WNi3Zn2 (110) surface [P4/mmm, tetragonal], 3.8 Å film by HSE12s -> electron work function 4.17 eV
SrPtGa3 (100) surface [I4mm, tetragonal], 13.1 Å film by HSE06 -> electron work function 3.77 eV
V6W5Mo [Immm], (001) surface, 12.9 Å film by r2SCAN+SOC -> electron work function 4.86 eV
LaYAu4, (101) surface slab, about 10 Å thick, with Ag for the outermost Au by HSEsol+SOC -> electron work function 4.00 eV
NbW3Mo (010) surface [Fmm2, orthorhombic], 6.7 Å film by GGA-PBEsol -> electron work function 4.85 eV
MnRh2Al3 (110) surface [P4/mmm, tetragonal], 8.3 Å film by BLYP -> electron work function 4.16 eV
Li2CdTl (110) surface [F-43m, cubic], 7.1 Å film by LDA -> electron work function 4.09 eV
W2Mo2Co (010) surface [Cm, monoclinic], 4.7 Å film by HSE06 -> electron work function 3.75 eV
TaWO4 (100) surface [Pmn21, orthorhombic], 8.3 Å film by HSE06 -> electron work function 3.31 eV
HfNb2C3 [P-3m1], (10-10) surface, 8.3 Å film by r²SCAN -> electron work function 4.28 eV
IrGaGe2 (110) surface [Cmcm, orthorhombic], 10.7 Å film by r2SCAN+SOC -> electron work function 4.55 eV
Hf4CuP [P4/mcc], (101) surface, 6.0 Å film by r²SCAN -> electron work function 3.61 eV